Computed values

## gaseous BClI2, name: chlorodiiodoborane
ωB97M-V//ωB97X-D3(BJ) results
remark: not checked against measurements
adiabatic ionisation potential (AIP) for forming the rearranged cation: 9.37 eV
vertical electron affinity EA_v: 0.59 eV
EA (adiabatic): 1.01 eV
vertical electron detachment energy of the anion: 1.87 eV

## gaseous NbMe, name: methylniobium
r2SCAN-D4//ωB97X-D3(BJ) results
remark: not checked against measurements
adiabatic ionisation energy: 6.79 eV
vertical electron affinity EA_v: 0.48 eV

## gaseous BHEt, name: ethylhydridoboron
B2GP-PLYP-D3(BJ)//ωB97X-D3(BJ) results
adiabatic ionisation energy: 6.81 eV

## gaseous TiF2Cl2, name: dichlorodifluorotitanium
B2GP-PLYP-D3(BJ)//ωB97X-D3(BJ) results
remark: not checked against measurements
adiabatic ionisation energy: 11.61 eV
vertical electron affinity EA_v: 1.64 eV
EA (adiabatic): 2.39 eV
vertical electron detachment energy of the anion: 2.99 eV

## gaseous GaO2, name: gallium dioxide
r2SCAN-D4//ωB97X-D3(BJ) results
remark: not checked against measurements; a ground state's spin is unsure
adiabatic ionisation energy: 10.55 eV

## gaseous Zn(iPr)2, name: diisopropylzinc
r2SCAN-D4//ωB97X-D3(BJ) results
remark: not checked against measurements
adiabatic ionisation energy: 7.26 eV

## gaseous GeH3(SiMe3), name: (trimethylsilyl)germane
r2SCAN-D4//ωB97X-D3(BJ) results
remark: not checked against measurements
adiabatic ionisation energy: 8.29 eV

## gaseous BCl, name: boron monochloride
r2SCAN-D4//ωB97X-D3(BJ) results
adiabatic ionisation energy: 9.55 eV

## gaseous SH(OiPr), name: hydrido(isopropoxo)sulfur
B2GP-PLYP-D3(BJ)//ωB97X-D3(BJ) results
remark: not checked against measurements; the ion is at best metastable
adiabatic ionisation energy: 8.41 eV

## gaseous IrI2, name: iridium diiodide
PBE0-D3(BJ)//ωB97X-D3(BJ) results
remark: not checked against measurements; a ground state's spin is unsure
adiabatic ionisation energy: 8.96 eV

## gaseous SeCl(OiPr), name: chloro(isopropoxo)selenium
r2SCAN-D4//ωB97X-D3(BJ) results
remark: not checked against measurements; the ion is at best metastable
adiabatic ionisation energy: 8.21 eV

## gaseous AlBr2(py), name: dibromo(pyridine)aluminium
ωB97M-V//ωB97X-D3(BJ) results
remark: not checked against measurements
adiabatic ionisation energy: 5.35 eV

## gaseous WO2(OH)(OtBu), name: (tert-butoxo)(hydroxo)dioxotungsten
B2GP-PLYP-D3(BJ)//ωB97X-D3(BJ) results
remark: not checked against measurements
adiabatic ionisation energy: 9.89 eV
EA (adiabatic): 0.76 eV
vertical electron detachment energy of the anion: 2.06 eV

## gaseous Ru(acac)2, name: bis(acetylacetonato)ruthenium
r2SCAN-D4//ωB97X-D3(BJ) results
remark: not checked against measurements; an electronic state is unsure
adiabatic ionisation energy: 6.14 eV

## gaseous GeCl2(OtBu), name: (tert-butoxo)dichlorogermanium
PBE0-D3(BJ)//ωB97X-D3(BJ) results
remark: not checked against measurements; the ion is at best metastable
adiabatic ionisation energy: 7.72 eV

## gaseous CuCl(NH2), name: amidochlorocopper
CCSD(T)//ωB97X-D3(BJ) results
remark: not checked against measurements
adiabatic ionisation potential (AIP) for forming the rearranged cation: 9.05 eV
vertical electron affinity EA_v: 2.79 eV
EA (adiabatic): 2.87 eV
vertical electron detachment energy of the anion: 3.36 eV

## gaseous Hhfac, name: hexafluoroacetylacetone (enol)
r2SCAN-D4//ωB97X-D3(BJ) results
adiabatic ionisation energy: 10.09 eV

## gaseous [AlI3]2, name: aluminium triiodide dimer
B2GP-PLYP-D3(BJ)//ωB97X-D3(BJ) results
remark: not checked against measurements
adiabatic ionisation potential (AIP) for forming the rearranged cation: 8.43 eV
vertical electron affinity EA_v: 0.73 eV
adiabatic electron affinity (AEA) for forming the rearranged anion: 2.13 eV
E(neutral) − E(anion) at the rearranged anion geometry: 4.24 eV

## gaseous GaMe(OCH2CF3), name: methyl(2,2,2-trifluoroethoxo)gallium
ωB97M-V//ωB97X-D3(BJ) results
remark: not checked against measurements
adiabatic ionisation energy: 6.49 eV

## gaseous GaBr2(PMe3), name: dibromo(trimethylphosphine)gallium
ωB97M-V//ωB97X-D3(BJ) results
remark: not checked against measurements
adiabatic ionisation energy: 5.95 eV

## gaseous CFI3, name: fluorotriiodomethane
r2SCAN-D4//ωB97X-D3(BJ) results
remark: not checked against measurements
adiabatic ionisation potential (AIP) for forming the rearranged cation: 8.95 eV
vertical electron affinity EA_v: 1.49 eV
EA (adiabatic): 2.38 eV
vertical electron detachment energy of the anion: 2.55 eV

## gaseous GaCl2(NSi2H6), name: dichloro(disilylamido)gallium
PBE0-D3(BJ)//ωB97X-D3(BJ) results
remark: not checked against measurements
adiabatic ionisation energy: 9.23 eV
vertical electron affinity EA_v: 0.29 eV
EA (adiabatic): 1.72 eV
vertical electron detachment energy of the anion: 3.09 eV

## gaseous ZnMe(NMe2), name: (dimethylamido)(methyl)zinc
r2SCAN-D4//ωB97X-D3(BJ) results
remark: not checked against measurements; a structure keeps a stray imaginary mode
adiabatic ionisation energy: 7.15 eV

## gaseous Ga(SiMe3), name: (trimethylsilyl)gallium
ωB97M-V//ωB97X-D3(BJ) results
remark: not checked against measurements
adiabatic ionisation energy: 6.48 eV

## gaseous AlCl2(NC4H8), name: dichloro(pyrrolidino)aluminium
r2SCAN-D4//ωB97X-D3(BJ) results
remark: not checked against measurements
adiabatic ionisation energy: 7.84 eV
EA (adiabatic): 0.85 eV
vertical electron detachment energy of the anion: 1.89 eV

## gaseous S(OiPr), name: isopropoxosulfur
ωB97M-V//ωB97X-D3(BJ) results
remark: not checked against measurements
adiabatic ionisation energy: 8.43 eV

## gaseous GeCl3(NEtMe), name: trichloro(ethylmethylamino)germane
r2SCAN-D4//ωB97X-D3(BJ) results
remark: not checked against measurements; the ion is at best metastable
adiabatic ionisation energy: 8.09 eV

## gaseous H2NCH2CH2NH2, name: ethylenediamine
r2SCAN-D4//ωB97X-D3(BJ) results
adiabatic ionisation energy: 7.65 eV

## gaseous AlMe2(NMe2), name: (dimethylamido)dimethylaluminium
ωB97M-V//ωB97X-D3(BJ) results
remark: not checked against measurements
adiabatic ionisation energy: 7.70 eV

## gaseous OsCp, name: (cyclopentadienyl)osmium
CCSD(T)//ωB97X-D3(BJ) results
remark: not checked against measurements; a structure keeps a stray imaginary mode
adiabatic ionisation energy: 6.22 eV
vertical electron affinity EA_v: 0.67 eV

## gaseous MnCp(OH), name: (cyclopentadienyl)(hydroxo)manganese
ωB97M-V//ωB97X-D3(BJ) results
remark: not checked against measurements
adiabatic ionisation energy: 7.77 eV
vertical electron affinity EA_v: 0.16 eV
EA (adiabatic): 0.39 eV
vertical electron detachment energy of the anion: 0.70 eV

## gaseous ScH(NHMe), name: hydrido(methylamido)scandium
ωB97M-V//ωB97X-D3(BJ) results
remark: not checked against measurements
adiabatic ionisation energy: 5.94 eV